- SiH3(NMe2) adsorbed on amorphous HfO2 with 6.7 F per nm², molecular adsorption, coverage 0.84 nm⁻²: r2SCAN+rVV10 (remark: not checked against measurements; one small patch, and a learned potential made the glass; the surface is metastable, as it has a lower form) Ead (negative values indicate attraction to the surface) -1.35 eV
- NiCp2 adsorbed on bare α-Al2O3(0001), molecular adsorption, coverage 0.73 nm⁻²: ωB97M-V//r2SCAN+rVV10 (remark: not checked against measurements; partly dissociated, with a bond stretched by over 18%) Ead (negative values indicate attraction to the surface) -2.23 eV
- Si(100)-(2×1) with one H on each dimer atom and adsorbed H2O, molecular adsorption, coverage 0.85 nm⁻²: r2SCAN+rVV10 (remark: not checked against measurements) Ead (negative values indicate attraction to the surface) -0.25 eV
- N,N'-di-tert-butylacetamidine adsorbed on α-cristobalite SiO2(101) with 4.9 single silanols per nm², molecular adsorption, coverage 0.61 nm⁻²: r2SCAN+rVV10 (remark: this method missed its lab check) Ead (negative values indicate attraction to the surface) -1.22 eV
- SiI3OH adsorbed on Si-terminated hexagonal MoSi2(10-11): RPBE//rev-vdW-DF2 (remark: the same calculation in rev-vdW-DF2 missed its lab check) adsorption energy, with more negative values meaning stronger binding 0.18 eV, ΔE_form (ref. H2O(g), SiH4(g), HI(g), H2(g)) -2.24 eV
- F adatom on the Ru(0001) surface with an initial C areal density of 3.9 nm⁻², A = 1.02 nm²: RPBE//rev-vdW-DF2 (remark: the same calculation in rev-vdW-DF2 missed its lab check on clean surfaces; the search may have missed a lower arrangement of the layer) adsorption energy, with more negative values meaning stronger binding -3.44 eV, ΔE_ads relative to the clean surface (positive = weaker adsorption) 0.30 eV